## hexagonal Y2AgAuS4 (#187)
r2SCAN+rVV10 shifted to the HSE06 gap results
onset of direct absorption at 1 per μm: 3.65 eV
calculated onset above band gap: 0.84 eV
onset of direct absorption at 10 per μm: 3.73 eV
direct absorption at 589 nm: 0.00 per μm
efficiency of an ideal solar cell 0.5 μm thick by direct absorption: 0.7 %

## LaCu3Ru4O12 (Im-3)
r²SCAN results
site moments (Cu): -0.42 μB
site moments (Ru): 0.83 μB
site moments (O): 0.07 μB